First-principles data

At the LAK on r2SCAN geometries level, a Zn atom (bonded to 4 O; 3.43 Å from the defect) at an O vacancy holding one H (charge -1; as H on metal; the missing O was bonded to 2 Ga and 1 Zn; nearest metals Ga at 1.7 Å, Zn at 1.9 Å, Ga at 2.5 Å, Zn at 3.2 Å and Ga at 3.3 Å) in amorphous In-Ga-Zn oxide (In:Ga:Zn = 1:3:6) (remark: such values missed their lab check; a learned potential made the glass; it may ionize in a larger cell; metals trap two of the electrons, and in HSE06 such forms are almost never as stable as charge +1; the sign means little, as η is near 1) shows a ⁶⁷Zn quadrupolar coupling constant C_Q of -34.5 MHz.
According to r2SCAN with HSE06 band edges, interstitial W in Ga7AlAs8 [F-43m] (an ordered alloy) (remark: a lower state may be missing; spin-orbit coupling matters here, and is left out; less sure for a partly filled d or f shell) has an E(2+/+) - E$_{VBM}$ of 0.38 eV, an E$_{CBM}$ - E(2+/+) of 1.11 eV, an E(+/0) - E$_{VBM}$ of 0.84 eV and an E$_{CBM}$ - E(+/0) of 0.65 eV.
At the HSE06 ΔSCF on r2SCAN geometries level, an O atom (neighbours In at 2.03 Å (which has 5 O), In at 2.05 Å (5 O), In at 2.08 Å (5 O); 3.04 Å from the defect) at interstitial H (charge -1; as H on metal; nearest metals Zn at 1.7 Å, Zn at 1.9 Å, In at 2.3 Å, Zn at 2.5 Å and Zn at 3.1 Å) in amorphous In-Ga-Zn oxide (In:Ga:Zn = 5:1:6) (remark: not checked against measurements; a learned potential made the glass; usually not the lowest form at this charge; includes a lasting rearrangement of the glass; without the cell's charged background, about 0.2 eV higher per unit of positive charge) shows a ΔE$_B$(O 1s) with respect to the pristine-film O average of -0.09 eV.
According to ωB97X-D3(BJ), the gas-phase abstraction Ga(CH3)3 + O → Ga(CH2)(CH3)2 + OH has a C–H interatomic distance for the bond that reacts in the first reactant of 1.10 Å, a C–H Mayer bond order in the first reactant (reacting bond) of 0.95, a Hirshfeld atomic charge on gallium in reactant 1 of 0.52 e and a first-reactant Hirshfeld net charge on the reacting C of -0.29 e.